Computed values

Formula  Case  Functional  Remark  Result
amorphous In-Ga-Zn-O (In:Ga:Zn = 1:1:2)  O atom (bonded to 3 In and 1 Zn; 3.19 Å from the defect) at an O vacancy with one H 2.2 Å away (charge -1; as H on metal; the missing O was bonded to 2 Ga and 1 Zn; the metals nearest to the vacant site are Ga at 1.6 Å, Zn at 1.7 Å, Ga at 2.7 Å, Zn at 3.1 Å and Zn at 3.2 Å)  HSE06 on r2SCAN geometries  such values missed their lab check; a learned potential made the glass; metals trap two of the electrons, and in HSE06 such forms are almost never as stable as charge +1; includes a lasting rearrangement of the glass  quadrupole coupling C_Q of ¹⁷O 2.05 MHz
amorphous In-Ga-Zn-O (In:Ga:Zn = 1:2:1)  O atom (bonded to 1 In, 1 Ga and 1 Zn; 2.90 Å from the defect) at an O vacancy (charge 0; the missing O was bonded to 1 In and 2 Ga; nearest metals Ga at 1.5 Å, Ga at 1.6 Å, In at 2.3 Å, Zn at 2.9 Å and Zn at 2.9 Å)  r²SCAN  such values missed their lab check; a learned potential made the glass  quadrupole coupling C_Q of ¹⁷O 3.29 MHz; field-gradient asymmetry η 0.15
amorphous ternary oxide containing indium and zinc in a mole ratio of 1 to 2  O atom (bonded to 2 In and 1 Zn; 3.92 Å from the defect) at an O vacancy holding two H (charge +2; as one H on metal and a hydroxyl; the missing O was bonded to 1 In and 3 Zn; nearest metals Zn at 1.7 Å, In at 1.9 Å, Zn at 2.2 Å, Zn at 2.7 Å and In at 3.3 Å)  HSE06 on r2SCAN geometries  such values missed their lab check; a learned potential made the glass  quadrupole coupling C_Q of ¹⁷O 4.55 MHz
amorphous In-Ga-Zn oxide (In:Ga:Zn = 2:1:3)  O atom (bonded to 3 In; 3.00 Å from the defect) at an O vacancy (charge +2; the missing O was bonded to 2 In and 1 Zn; nearest metals Zn at 2.1 Å, In at 2.4 Å, In at 2.8 Å, Zn at 3.1 Å and Zn at 3.1 Å)  LAK on r2SCAN geometries  such values missed their lab check; a learned potential made the glass; includes a lasting rearrangement of the glass  quadrupole coupling C_Q of ¹⁷O 4.07 MHz
amorphous ternary oxide containing gallium and zinc in a mole ratio of 2 to 1  O atom (bonded to 3 Ga; 3.64 Å from the defect) at an O vacancy (charge 0; the missing O was bonded to 3 Ga; nearest metals Ga at 1.5 Å, Ga at 1.9 Å, Ga at 2.2 Å, Ga at 3.1 Å and Zn at 3.4 Å)  HSE06 on r2SCAN geometries  such values missed their lab check; a learned potential made the glass; includes a lasting rearrangement of the glass  quadrupole coupling C_Q of ¹⁷O 6.35 MHz
amorphous ternary oxide containing gallium and zinc in a mole ratio of 5 to 1  O atom (bonded to 3 Ga and 1 Zn; 2.94 Å from the defect) at interstitial H (charge +1; as a hydroxyl; nearest metals Ga at 2.4 Å, Zn at 2.5 Å, Zn at 2.5 Å, Ga at 2.6 Å and Ga at 2.8 Å)  r²SCAN  such values missed their lab check; a learned potential made the glass  quadrupole coupling C_Q of ¹⁷O -3.00 MHz; field-gradient asymmetry η 0.65
amorphous In-Ga-Zn oxide (In:Ga:Zn = 2:1:1)  O atom (bonded to 1 Ga and 2 Zn; 3.11 Å from the defect) at an O vacancy holding one H (charge -1; as H on metal; the missing O was bonded to 1 In, 1 Ga and 1 Zn; nearest metals Ga at 1.5 Å, In at 1.9 Å, Zn at 2.4 Å, Ga at 3.4 Å and Ga at 3.6 Å)  HSE06 on r2SCAN geometries  such values missed their lab check; a learned potential made the glass; it may ionize in a larger cell; metals trap two of the electrons, and in HSE06 such forms are almost never as stable as charge +1  quadrupole coupling C_Q of ¹⁷O 4.36 MHz
amorphous ternary oxide containing indium and zinc in a mole ratio of 1 to 3  O atom (bonded to 1 In and 3 Zn; 3.20 Å from the defect) at interstitial H (charge -1; as H on metal; nearest metals Zn at 1.6 Å, Zn at 2.4 Å, Zn at 2.4 Å, Zn at 2.7 Å and Zn at 3.2 Å)  HSE06 on r2SCAN geometries  such values missed their lab check; a learned potential made the glass; usually not the lowest form at this charge; includes a lasting rearrangement of the glass  quadrupole coupling C_Q of ¹⁷O -1.52 MHz
In2O3 with an amorphous structure  O atom (bonded to 3 In; 3.16 Å from the defect) at interstitial H (charge -1; as H on metal; nearest metals In at 1.9 Å, In at 2.8 Å, In at 2.8 Å, In at 3.1 Å and In at 3.5 Å)  r²SCAN  such values missed their lab check; a learned potential made the glass; usually not the lowest form at this charge  quadrupole coupling C_Q of ¹⁷O 5.39 MHz; field-gradient asymmetry η 0.80
amorphous In-Ga-Zn oxide (In:Ga:Zn = 1:4:1)  O atom (bonded to 3 Ga and 1 Zn; 2.31 Å from the defect) at an O vacancy holding one H (charge +1; as H on metal; the missing O was bonded to 1 In, 1 Ga and 2 Zn; nearest metals Zn at 1.9 Å, Zn at 1.9 Å, In at 2.2 Å, Ga at 2.5 Å and Ga at 3.6 Å)  LAK on r2SCAN geometries  such values missed their lab check; a learned potential made the glass  quadrupole coupling C_Q of ¹⁷O 1.32 MHz
amorphous ternary oxide containing gallium and zinc in a mole ratio of 1 to 5  O atom (bonded to 4 Zn; 3.11 Å from the defect) at an O vacancy holding two H (charge +2; as one H on metal and a hydroxyl; the missing O was bonded to 4 Zn; nearest metals Zn at 1.9 Å, Zn at 2.0 Å, Zn at 2.4 Å, Zn at 2.7 Å and Zn at 3.5 Å)  r²SCAN  such values missed their lab check; a learned potential made the glass; the sign means little, as η is near 1  quadrupole coupling C_Q of ¹⁷O 1.38 MHz; field-gradient asymmetry η 0.99
amorphous In-Ga-Zn-O (In:Ga:Zn = 3:2:1)  O atom (bonded to 3 In and 1 Zn; 2.89 Å from the defect) at an O vacancy (charge 0; the missing O was bonded to 2 In, 1 Ga and 1 Zn; nearest metals Zn at 1.5 Å, Ga at 1.7 Å, In at 2.2 Å, In at 2.7 Å and In at 3.2 Å)  LAK on r2SCAN geometries  such values missed their lab check; a learned potential made the glass  quadrupole coupling C_Q of ¹⁷O -1.66 MHz
amorphous In-Ga-Zn-O (In:Ga:Zn = 2:3:1)  O atom (bonded to 2 In and 2 Zn at 2.00 to 2.21 Å), defect-free, quenched sample 5  HSE06 on r2SCAN geometries  such values missed their lab check; a learned potential made the glass  quadrupole coupling C_Q of ¹⁷O 2.16 MHz
Ga2O3 with an amorphous structure  O atom (bonded to 2 Ga at 1.84 to 1.90 Å), defect-free, quenched sample 5  r²SCAN  such values missed their lab check; a learned potential made the glass; the sign means little, as η is near 1  quadrupole coupling C_Q of ¹⁷O 5.21 MHz; field-gradient asymmetry η 0.96
amorphous In-Zn oxide (In:Zn = 2:1)  O atom (bonded to 3 In at 2.08 to 2.18 Å), defect-free, quenched sample 8  r²SCAN  such values missed their lab check; a learned potential made the glass  quadrupole coupling C_Q of ¹⁷O 3.11 MHz; field-gradient asymmetry η 0.70
amorphous In-Ga-Zn-O (In:Ga:Zn = 1:1:4)  O atom (bonded to 1 Ga and 3 Zn; 2.47 Å from the defect) at an O vacancy holding two H (charge +2; as one H on metal and a hydroxyl; the missing O was bonded to 2 In and 2 Zn; nearest metals In at 1.9 Å, Zn at 2.1 Å, Zn at 2.2 Å, Ga at 3.1 Å and In at 3.2 Å)  LAK on r2SCAN geometries  such values missed their lab check; a learned potential made the glass  quadrupole coupling C_Q of ¹⁷O 2.82 MHz